First-principles data

Sr₂SiSeS₃ (P2₁, no. 4)
functional: HSE06
calculated band gap: 4.1 eV

Ba₂IrNbO₆ (Fm3̄m, no. 225)
functional: evGW0
calculated band gap: 2.9 eV

Li₃ClF₆ (Cm, no. 8)
functional: HSE06
calculated band gap: 5.8 eV

AlOCl (Pmmn, no. 59)
functional: HSE06
calculated band gap: 7.4 eV